{"compound": "ordered Ba0.5Sr0.5TiO3", "space_group": "Pmm2", "system": "(100) plane strained biaxially by +1%", "method": "PBEsol", "volume [Å³ per atom]": 12.5}
{"compound": "Co2 Pt1 Si3", "space_group": "P4/mmm", "method": "PBEsol", "bulk modulus [GPa]": 222}
{"compound": "Cl1 N1 Sn1", "space_group": "P3m1", "system": "-2% [1-100] uniaxial strain", "method": "PBE+D3", "energy relative to the unstrained cell [meV/atom]": 3.068, "uniaxial stress, positive in tension [GPa]": -2.531}
{"compound": "Pb2AlNbO6", "space_group": "P4/mmm", "system": "+1.5% biaxial strain in the (001) plane, other dimensions held", "method": "LDA", "calculated band gap [eV]": 0.74}